DFT results

Q: What does PBEsol give for double perovskite TiNd2MgO6?
A: The V/N is 11.6 Å^3/atom.

Q: What does LDA give for orthorhombic TiGe2O6 (C222, #21)?
A: The V/N is 16.9 Å^3/atom.